Simulation summary

PET-OMat-S (machine-learned potential) run on SiTa in I4̄m2 finished: formation energy = 0.1 eV/atom
DFT-LDA run on SbTlF6 in R-3 (remark: doubtful: it includes the strain energy of another functional's geometry) finished: formation energy = -2.4 eV/atom
HSE run on Sc6Bi2SbSe3 in C2/m (remark: doubtful: it includes the strain energy of another functional's geometry) finished: formation energy = -1.3 eV/atom
PET-OMat-S (machine-learned potential) run on Mo₄Zr in I4/m finished: formation energy = 0.0 eV/atom
HSE run on WNb3C2N2 in P3m1 finished: formation energy = -0.7 eV/atom
DFT-LDA run on PtSe₂ in P2₁/c (remark: doubtful: it includes the strain energy of another functional's geometry) finished: formation energy = -0.2 eV/atom
optB88-vdW run on Ga₂In₂P₃As in I4̄m2 (remark: doubtful: it includes the strain energy of another functional's geometry) finished: formation energy = -0.3 eV/atom
GGA-PBEsol run on ScHf2Fe9 in R-3m finished: formation energy = -0.3 eV/atom
r²SCAN run on Co₃Al₄ in I4/mmm finished: formation energy = -0.3 eV/atom
HSE run on BeCd₅S₆ in P3m1 finished: formation energy = -0.7 eV/atom
BEEF-vdW run on Hf₆Ga₂C in P4/mmm finished: formation energy = -0.4 eV/atom
SG4 run on Sn5C in Fmmm (remark: doubtful: it includes the strain energy of another functional's geometry) finished: formation energy = 0.7 eV/atom